First-principles data

Ag at the Cu(111)/TiN(111) coincidence interface with N-terminated TiN, lowest-energy site, one solute atom per 0.66 nm², 4:3 surface unit cell match, twist angle 30°, TiN strain -2.4% and -2.4%
functional: r²SCAN
remark: an idealized interface, with no sites tried inside the TiN
solute-to-nearest-Cu distance for the Ag solute: 2.58 Å
net atomic charge of the Ag solute (Bader): -0.17 e
Ag solute Voronoi volume: 12.4 Å^3

Ag at the coincidence interface of Cu(111) with Ru(0001), most stable site, one solute atom per 0.72 nm², matched at 13:12 surface cells, rotated by 16.1°, Ru strained by -2.7% and -2.7%
functional: r²SCAN
remark: an idealized interface, with no sites tried inside the Ru
solute-to-nearest-Cu distance for the Ag solute: 2.56 Å
net atomic charge of the Ag solute (Bader): -0.17 e
Ag solute Voronoi volume: 12.4 Å^3